Simulation summary

- AgSbS (space group Pnma): r²SCAN+rVV10 shear modulus of elasticity 10 GPa, tensile modulus 28 GPa
- Y3Ni2Al9 (space group Immm), (123) surface, no spin: r2SCAN meta-GGA E<sub>vac</sub> − E<sub>F</sub> 4.1 eV